Computed values

At the WC level, Zn₂Cd₄Se₅Te (P3m1) (at 1.5 GPa) shows a calculated electronic band gap of 0.00 eV.

At the LDA level, AlB2-type ZrB₂ (P6/mmm) shows a near-Fermi-level density of states (DOS, window half-width ≈ 0.2 eV) of 0.101 states/eV per atom.

According to GGA-PBEsol, Y₂MgF₈ (C2/m) (uniaxial [010] strain of -1.5%) has a lowest Γ-point phonon frequency excluding acoustic modes (imaginary reported as negative) of 106.8 cm⁻¹, an average high-frequency dielectric constant of 2.388 and a long-wavelength refractive index n∞ averaged over polarisation directions of 1.545.

According to PET-OMat-S (machine-learned potential), Au₅Ti (P-62m) has a K0 of 140 GPa.

According to HSE06, PtMnZr (P4/nmm) (remark: not the ground state) has a near-Fermi-level density of states (DOS, window half-width ≈ 0.2 eV) of 0.380 states/eV per atom, a spin polarization P close to the Fermi level of -4.04 %, a polycrystalline shear modulus in the Voigt-Reuss-Hill approximation of 55.24 GPa, an E_VRH of 144.9 GPa, a stiffness matrix element C11 of 193.1 GPa and a stiffness matrix element C12 of 120.6 GPa.

At the PBE0 level, AlGa₂PAs₂ (Cm) shows a calculated electronic band gap of 2.75 eV.

At the r²SCAN level, BiTeO (I4/mmm) shows a near-Fermi-level density of states (DOS, window half-width ≈ 0.2 eV) of 0.091 states/eV per atom.

According to LDA, InCuSc₂ (P4/mmm) (using the Sc₂AuIn cell parameters) has a near-Fermi-level density of states (DOS, window half-width ≈ 0.2 eV) of 0.933 states/eV per atom and an avg. Fermi velocity vF of 2.800 10⁵ m/s.

According to r2SCAN+rVV10, TaRuVO₆ (P4₂nm) has a maximum site-projected spin moment of 0.839 μB.

According to r²SCAN, Li₄OBr₂ (I4/mmm) (uniaxial [110] strain of +1.5%) has an energy relative to the unstrained structure of 0.683 meV/atom and a uniaxial stress (tension positive) of 0.964 GPa.

At the HSE06+D3 level, TeI₃ (Cm) (using the TeBr₃ cell parameters) (remark: without LO-TO splitting) shows a highest-frequency Γ mode without LO–TO splitting of 194 cm⁻¹.

According to GGA-PBEsol, Mo₆Ta₂TiZr (Amm2) ((001) in-plane biaxial strain of -1.5%, no out-of-plane cell relaxation) has a near-Fermi-level density of states (DOS, window half-width ≈ 0.2 eV) of 0.797 states/eV per atom, an energy relative to the unstrained structure of 11.17 meV/atom and an average in-plane stress (tensile positive) of -7.730 GPa.

According to BEEF-vdW, LiAuCa (Imm2) has a near-Fermi-level density of states (DOS, window half-width ≈ 0.2 eV) of 0.474 states/eV per atom.

According to PET-MAD-S 1.6 (machine-learned potential), CaSrS₂ (P4/mmm) ((001) in-plane biaxial strain of +3%, no out-of-plane cell relaxation) has an energy relative to the unstrained structure of 18.94 meV/atom and an average in-plane stress (tensile positive) of 3.664 GPa.

According to OFR2, HfFe5 (F-43m) (+3.6% uniaxial strain along [110], other dimensions held) has a near-Fermi-level density of states (DOS, window half-width ≈ 0.2 eV) of 0.545 states/eV per atom, a spin polarization P close to the Fermi level of -19.90 % and a maximum site-projected spin moment of 2.967 μB.

At the PET-MAD-S 1.6 (machine-learned potential) level, MoYRa₂O₆ (Fm-3m) shows a K0 of 118 GPa.